Computed values

## tetragonal SrCrO3 in P4/mmm, No. 123
r²SCAN+U results
electric field gradient Vzz at Sr: 1.96 ×10²¹ V/m²
η of the EFG at Sr: 0.00
absolute value of the nuclear quadrupole coupling constant of strontium: 14.5 MHz
highest zero-field quadrupole resonance frequency of the Sr nuclei: 2.41 MHz
electric field gradient Vzz at Cr: -3.24 ×10²¹ V/m²
η of the EFG at Cr: 0.00

## CaAgP3O9 in P-1, No. 2
r²SCAN results
electric field gradient Vzz at Ag: 5.42 ×10²¹ V/m²
η of the EFG at Ag: 0.80
electric field gradient Vzz at Ca: 1.51 ×10²¹ V/m²
η of the EFG at Ca: 0.43
absolute value of the nuclear quadrupole coupling constant of calcium: 1.49 MHz
highest zero-field quadrupole resonance frequency of the Ca nuclei: 0.314 MHz